Computed values

Crystal & Space group & Theory & Remark & Mixing enthalpy with respect to I-4 MgCdGe$_2$As$_4$ and I-4 MgCdGe$_2$Bi$_4$ [meV per atom] \\
\hline
MgCdGe2Bi2As2 & C2 & DFT-HSE06 & doubtful: it includes the strain energy of another functional's geometry & 36.10 \\